Calculated properties

Within DD-r2SCAN, Be on Ga's site next to a vacancy of N in wurtzite GaN (P63mc) (net spin 1 μB at charge +1 and 0 μB at charge 0) (remark: one charge is never the lowest (negative U)) is found to have a mass-weighted displacement ΔQ between the charge states (+1/0) of 3.62 amu^½ Å and a largest displacement of an atom between the charge states (+1/0) of 0.24 Å. An ordered monolayer of the phosphonic acid C4H11O3P (R-PO(OH)2 → RPO3H* + H*, R = butyl, H* on a surface anion) on adsorbate-free MgO(100) (3.25 molecules per nm², 2 per cell) was studied in BEEF-vdW on rev-vdW-DF2 geometries (remark: not checked against measurements), where its reaction energy per molecule (from the uncoated surface and the gas, negative if favourable) equals -2.20 eV. Within HSE06 ΔSCF on r2SCAN+rVV10 geometries, a C atom (bonded to 3 H and N; one of 2 alike) of intact adsorbed HNMe2 on Si$_{0.5}$Ge$_{0.5}$(100)-p(2×2) (clean, asymmetric-dimer model) (coverage 0.82 per nm²) (remark: not checked against measurements; one random arrangement of the alloy) is found to have a core-level C 1s binding-energy shift (relative to C bonded to 3 H and N in gaseous HNMe2) of -0.07 eV. A Zn atom (bonded to 4 O at 1.86 to 2.15 Å) in amorphous ternary oxide containing gallium and zinc in a mole ratio of 1 to 2 (defect-free, quenched sample 5) was studied in LAK on r2SCAN geometries (remark: such values missed their lab check; a learned potential made the glass), where its quadrupole coupling C_Q of ⁶⁷Zn equals -36.0 MHz.